DFT results

Crystal, Symmetry, Functional, Result
Ni3Cu, "Pmmn, orthorhombic", r2SCAN, logarithmic derivative of the magnetic moment with respect to volume 0.85; bulk modulus B 204 GPa
ScAg4, "I4/mmm, tetragonal", r2SCAN, reflection dip wavelength λ_dip 600 nm; reflectance at the local minimum of the reflection spectrum 50 %